Crystal & Symmetry & Case & Functional & Remark & Result \\
\hline
ζ-niobium pentoxide & - & Ga substituting for Nb (Ga_Nb) & r²SCAN & - & distance from the Ga atom to its nearest neighbour, O (charge 0) 1.85 Å; displacement of the Ga atom from the lattice site (charge 0) 0.20 Å; distance from the Ga atom to its nearest neighbour, O (charge -1) 1.92 Å; displacement of the Ga atom from the lattice site (charge -1) 0.17 Å; distance from the Ga atom to its nearest neighbour, O (charge -2) 1.91 Å; displacement of the Ga atom from the lattice site (charge -2) 0.14 Å \\
cubic SrTiO3 & Pm-3m & Ga on Ti's site & HSE & this charge state isn't settled & distance from the Ga atom to its nearest neighbour, O (charge +1) 1.84 Å; displacement of the Ga atom from the lattice site (charge +1) 0.28 Å; distance from the Ga atom to its nearest neighbour, O (charge -1) 1.98 Å; displacement of the Ga atom from the lattice site (charge -1) 0.00 Å \\
tetragonal BaTiO3 & P4mm & Ga on Ti's site & DD-RSH-CAM & the perfect host is probably unstable at 0 K & distance from the Ga atom to its nearest neighbour, O (charge +1) 1.85 Å; displacement of the Ga atom from the lattice site (charge +1) 0.51 Å; distance from the Ga atom to its nearest neighbour, O (charge -1) 1.95 Å; displacement of the Ga atom from the lattice site (charge -1) 0.00 Å \\
ordered Hf₀.₅Zr₀.₅O₂ & P1̄, triclinic & Ga substituting for Zr (Ga_Zr), atomically ordered alloy & HSE & - & distance from the Ga atom to its nearest neighbour, O (charge +1) 1.92 Å; displacement of the Ga atom from the lattice site (charge +1) 0.20 Å; distance from the Ga atom to its nearest neighbour, O (charge -1) 1.93 Å; displacement of the Ga atom from the lattice site (charge -1) 0.17 Å; distance from the Ga atom to its nearest neighbour, O (charge -3) 2.09 Å; displacement of the Ga atom from the lattice site (charge -3) 0.16 Å \\
zircon-type hafnium silicate & - & Ga substituting for Hf (Ga_Hf) & HSE & - & distance from the Ga atom to its nearest neighbour, O (charge +1) 1.93 Å; displacement of the Ga atom from the lattice site (charge +1) 0.42 Å; distance from the Ga atom to its nearest neighbour, O (charge -1) 2.04 Å; displacement of the Ga atom from the lattice site (charge -1) 0.01 Å; distance from the Ga atom to its nearest neighbour, O (charge -2) 2.18 Å; displacement of the Ga atom from the lattice site (charge -2) 0.00 Å \\
bixbyite indium oxide & Ia3̄, cubic & Ga substituting for In (Ga_In), Wyckoff 8a site, 6-fold coordinated by O, mean neighbour distance 2.18 Å & DD-RSH-CAM & this charge state isn't settled & distance from the Ga atom to its nearest neighbour, O (charge +2) 1.86 Å; displacement of the Ga atom from the lattice site (charge +2) 0.33 Å; distance from the Ga atom to its nearest neighbour, O (charge 0) 2.05 Å; displacement of the Ga atom from the lattice site (charge 0) 0.00 Å \\
quartz-type germanium dioxide & - & Ga substituting for Ge (Ga_Ge) & DD-RSH-CAM & - & distance from the Ga atom to its nearest neighbour, O (charge +3) 1.74 Å; displacement of the Ga atom from the lattice site (charge +3) 2.05 Å; distance from the Ga atom to its nearest neighbour, O (charge 0) 1.76 Å; displacement of the Ga atom from the lattice site (charge 0) 0.26 Å; distance from the Ga atom to its nearest neighbour, O (charge -1) 1.80 Å; displacement of the Ga atom from the lattice site (charge -1) 0.06 Å \\